DFT results

With r2SCAN, we obtain for Pd2Ni5 in Ibam, #72 a theoretical band-gap energy of 0.00 eV.